Calculated properties

With AM05, we obtain for chlorine incorporated on the boron sublattice (Cl_B) in trigonal La₃Rh₉B₂Sb [P3̄m1] (on 1 of 4 sublattice sites) a density of states within about 0.4 eV of the Fermi level of 0.673 states/eV per atom.

With LDA, we obtain for the (101) surface of tetragonal RuAl₈ [I4/mmm] (d_slab = 14.2 Å) a density of states within about 0.2 eV of the Fermi level of 0.444 states/eV per atom.

With HSE06+D3(BJ), we obtain for P substituting for S (site 1 of 5) in W2V2S5Se3 [P3m1] (20% P) a net spin moment of the cell of 1.057 μB and a largest spin moment on one atom of 1.119 μB.

With SevenNet-l3i5 (machine-learned potential), we obtain for the (112̄0) surface of rhombohedral BaPtGa₂ [R3̄m] (d_slab = 4.3 Å) a surface energy of 0.5 J/m².

With PBEsol, we obtain for neutral aluminum on the silicon site (Al_Si) in orthorhombic Ca₄Al₃Si [Pmm2] (relative to the pure elements, supercell of 32 atoms) a formation energy of 0.8 eV.

Calculations on monoclinic VMo₄Ge₃ [C2/c] with r²SCAN yield a density of states within about 0.4 eV of the Fermi level of 0.582 states/eV per atom.

With r2SCAN+SOC, we obtain for the (100) surface of Zr3Ta2C5 [C2/m] (9.3 Å film) a work function of 4.6 eV.

With HSE06, we obtain for the (10-10) surface of EuHgPb [P63mc] (12.9 Å film) a magnetic moment of 2.4 μB per atom.